{"formula": "bare Mo(110) versus methylated amorphous SiO2 (a model of SiOCH), with 2.8 Si-CH3 and 1.4 OH per nm²", "case": "initial uptake of tricarbonyl(2,3-dimethylbutadiene)ruthenium with no inhibitor, precursor at 10 Pa", "xc": "transition-state theory on r2SCAN+rVV10 (no better than guessing on published processes)", "remark": "this method missed its lab check on sticking probabilities; first steps on ideal surfaces, not a film's selectivity; one patch of a glass that a learned potential made; the slab may have a lower form; this approach missed its lab check on selectivity; uptake on Mo(110) may be too high; uptake on SiOCH may be too low", "log10 of the Mo(110)/SiOCH uptake rate ratio at 150 °C": 13.3}